PBE predicts that C54 titanium disilicide (space group Fddd) ((001) biaxial strain, ε = -2.4%) has a DOS near EF (about ±0.2 eV) of 0.370 states/eV per atom, an E(ε) − E(0) of 17.74 meV/atom and a half-trace of the in-plane stress tensor (compression negative) of -8.985 GPa.